When ScAg2Sb (space group P4/mmm) is calculated with r²SCAN, the energy of formation is -0.40 eV per atom.
When Nb$_{3}$SCl$_{7}$ (space group P3m1) is calculated with r2SCAN+rVV10 shifted to the HSE06 gap, the refractive index at 589 nm (across c) is 2.18 and the refractive index at 589 nm (along c) is 2.53.